Computed values

NbSi2 (niobium disilicide) in P6222, Sb diffusing interstitially by r2SCAN -> Bader charge on Sb at the saddle point -0.42 e, m_Sb at the TS 0 μB, transition-state relaxation volume 29.2 Å3, minimum Sb-Si distance at the transition state 2.51 Å, minimum Sb-Nb distance at the transition state 2.60 Å
substitutional Sb on the W site in amorphous W4N, mean value over the sites sampled by r2SCAN (remark: a learned potential made the glass) -> Bader charge of Sb -0.37 e, atomic volume of Sb from Bader analysis 19.6 Å3, magnetic moment of the antimony atom, m(Sb) 0 μB, nearest-neighbour distance from Sb 2.64 Å
TiSi2 (titanium disilicide) in Fddd, Sb diffusion by exchange with a vacancy, on the Si sublattice, in a pair with one Si vacancy, cell setting with a < b < c by r2SCAN -> Bader charge on Sb in the most stable configuration -0.58 e, μ(Sb) in the lowest-energy state 0 μB, defect-induced volume change upon relaxation, lowest-energy state 8.6 Å3, minimum Sb-Ti distance in the ground state 2.61 Å, minimum Sb-Si distance in the ground state 2.75 Å
OH-terminated α-cristobalite SiO2(101) bearing 4.9 single Si–OH groups per square nanometer, Sb atom (in ClSb; bonded to Cl, and to O of the surface) of the adsorbed product of the step O-SbCl2* + H → O-SbCl* + HCl (earlier: SbCl3 binds at O-H and loses Cl as HCl), at a coverage of 0.61/nm² by r2SCAN on r2SCAN+rVV10 geometries (remark: the product may have lower forms; less sure, as electrons probably drifted into a level that the hole pulls down) -> Sb Bader charge (core-hole state, incl. hole charge) 1.72 e, local spin moment of Sb in the presence of the core hole 0.49 μB, increase in the adsorbate's Bader electron population with the core hole (an overestimate of the charge transfer) 0.32
CoSi2 (cobalt disilicide) in Fm-3m, added Sb atom, having replaced one Co by kick-out, that Co pushed off its site by r2SCAN -> Bader charge on Sb -0.47 e, Sb site moment, m(Sb) 0 μB, relaxation volume ΔV_rel 24.2 Å3, minimum Sb-Co distance 2.50 Å, minimum Sb-Si distance 2.59 Å
substitutional Sb on the W site in amorphous WSi2, mean value over the sites sampled by r2SCAN (remark: a learned potential made the glass) -> Bader charge of Sb 0.02 e, atomic volume of Sb from Bader analysis 19.8 Å3, magnetic moment of the antimony atom, m(Sb) 0 μB, nearest-neighbour distance from Sb 2.61 Å